Computed values

PdTeSe (space group No. 11) | HSE06 | density of states within about 0.2 eV of the Fermi energy 0.362 states/eV per atom
Cu2HgPbS4 (space group No. 121), 4 GPa | r2SCAN | density of states within about 0.2 eV of the Fermi energy 0.185 states/eV per atom
BaSbSi (space group No. 187), constrained to the BaGeSi lattice | rev-vdW-DF2 | density of states within about 0.2 eV of the Fermi energy 0.528 states/eV per atom
Pt2Al (space group Fm-3m), on the lattice of Au2Al | PBEsol | density of states within about 0.2 eV of the Fermi energy 0.336 states/eV per atom | Fermi-surface average of vF 9.163 10⁵ m/s